First-principles data

pristine W(110), reaction Mo(cht)(CO)3 → Mo(cht)(CO)2* + CO* (Mo(cht)(CO)3 = tricarbonyl(cycloheptatriene)molybdenum) at a full inhibitor layer of trimethoxy(propyl)silane (bound by Si(nPr)(OMe)3 → SiC5H13O2* + CH2O* + ½ H2; 2.0 per nm²), simulation cell cross-section 1.48 nm² / rev-vdW-DF2//r2SCAN+rVV10 (remark: not checked against measurements; from a constrained structure, not a true saddle; the inhibitors move aside, over an unknown barrier) / ΔE<sub>TS</sub> (vs. separated reactants) 0.59 eV / activation barrier from the adsorbed state 1.37 eV / TS energy on the inhibited surface relative to that on the uninhibited surface, each at its best site 5.81 eV
a-InGaZnO (In:Ga:Zn = 1:1:4), O atom (bonded to 2 In and 2 Zn at 1.90 to 2.51 Å), sample 2, generated by quenching, no defect introduced / r2SCAN (remark: such values missed their lab check; a learned potential made the glass; the sign means little, as η is near 1) / NQCC C_Q for ¹⁷O -2.60 MHz / asymmetry parameter η of the electric field gradient tensor 0.91
pristine Ru(0001), reaction [C3H9OSi]* + Hf(NMe2)4 → NMe2* + [C3H9OSi]Hf(NMe2)3* (Hf(NMe2)4 = tetrakis(dimethylamido)hafnium) at a full inhibitor layer of methoxytrimethylsilane (bound by SiMe3(OMe) → SiC4H11O* + ½ H2; 2.5 per nm²), less one molecule per cell,, simulation cell cross-section 1.57 nm² / rev-vdW-DF2//r2SCAN+rVV10 (remark: not checked against measurements) / energy change of reaction from isolated reactants to adsorbed products -0.50 eV
freestanding (001)-oriented brookite (Pbca) TiO<sub>2</sub> film 6 cation layers thick, indices based on a 9.2 × 5.4 × 5.1 Å unit cell, F substituted for 2 O per 50 Å² on each face, 2 F per O removed / r2SCAN+rVV10 (remark: not checked against measurements) / interlayer relaxation between cation layers 1 and 2 relative to the bulk (numbered from the surface with the higher vacuum level) 0.6 % / interlayer relaxation between cation layers 2 and 3 relative to the bulk (numbered from the surface with the higher vacuum level) -0.2 % / interlayer relaxation between cation layers 3 and 4 relative to the bulk (numbered from the surface with the higher vacuum level) -0.3 % / interlayer relaxation between cation layers 4 and 5 relative to the bulk (numbered from the surface with the higher vacuum level) -0.2 % / interlayer relaxation between cation layers 5 and 6 relative to the bulk (numbered from the surface with the higher vacuum level) 0.4 %
reaction TiCpCl2* → TiCpCl* + Cl* on Si-terminated C49-TiSi2(021) (axes a < c < b) / rev-vdW-DF2 (remark: this method puts whole depositions too far uphill; the surface itself rearranges) / energy change of the surface reaction, each species adsorbed on its own -0.10 eV
gaseous Sn(SH)4, name: tetrakis(sulfanyl)tin / ωB97M-V//ωB97X-D3(BJ) (remark: not checked against measurements) / vertical ionization energy 9.78 eV / adiabatic ionization energy (AIE) 9.02 eV / electron affinity at the fixed neutral geometry 0.28 eV / EA_ad 1.52 eV / anion VDE 2.75 eV
diamond cubic Si (space group Fd-3m), Pt on Si's site next to interstitial H, charge -1, C1 but nearly Cs symmetry, local vibrational mode: the 3rd highest of 3, a bend or wag of H across its bond to Pt / RPBE at r2SCAN's lattice (remark: the ground state's spin is unsure) / ω<sub>harm</sub> (64-site cell, 1 k-point) 582 cm-1
hydroxylated (-111) surface of monoclinic HfO<sub>2</sub>, bearing 2.3 terminal and 2.3 bridging OH groups per square nanometre, reaction O-H* + Hf(OtBu)4 → O-Hf(OtBu)3* + tBuOH (first ligand exchange), periodic surface cell, 1.31 nm² / rev-vdW-DF2//r2SCAN+rVV10 (remark: not checked against measurements) / reactant adsorption energy (negative if bound) -2.52 eV / energy of reaction between isolated reactants and isolated products -1.44 eV / energy of reaction from isolated reactants to isolated products, at the best site identified -1.85 eV / reaction energy to the adsorbed product state, referenced to the separated reactants, before desorption -1.95 eV / desorption energy of the gas-phase product 0.51 eV
a-InGaZnO (In:Ga:Zn = 4:2:3), Ga atom (neighbours O at 1.81, 1.84, 1.86 and 1.86 Å; nearest metal In at 3.04 Å), sample 2, generated by quenching, no defect introduced / r2SCAN ΔSCF (remark: not checked against measurements; a learned potential made the glass) / Ga 2p core-level binding energy shift relative to the Ga average in the defect-free film 0.04 eV
wurtzite GaN (space group P63mc), Sb on N's site, net spin 2 μB at charge +2 and 1 μB at charge +1 / HISS + one-dimensional multiphonon theory with HSE06 coupling (remark: the spin is unsure; from an extrapolated curve; such values missed their lab check badly, and real capture can be far faster) / hole capture cross-section σ<sub>p</sub> at 300 K via direct multiphonon emission, defect charge q = +1 before capture 5.9e-17 cm²
a-InGaZnO (In:Ga:Zn = 1:4:1), O atom (neighbours Ga at 1.87 Å (which has 4 O), Ga at 1.95 Å (4 O), Ga at 2.14 Å (5 O), Ga at 2.30 Å (6 O); 3.93 Å from the defect) at an O vacancy holding one H (charge +1; as H on metal; the missing O was bonded to 1 In and 2 Ga; nearest metals Ga at 1.9 Å, In at 2.5 Å, Ga at 2.9 Å, Ga at 2.9 Å and Ga at 3.3 Å) / HSE06 on r2SCAN geometries (remark: such values missed their lab check; a learned potential made the glass) / NQCC C_Q for ¹⁷O 4.33 MHz / asymmetry parameter η of the electric field gradient tensor 0.79
O–P bond cleavage in adsorbed PO on Ir(211), leaving O* and P* / r2SCAN+rVV10//rev-vdW-DF2 (remark: the same calculation in rev-vdW-DF2 missed its lab check) / forward barrier E<sub>a</sub>,fwd, referenced to the adsorbed reactant 0.91 eV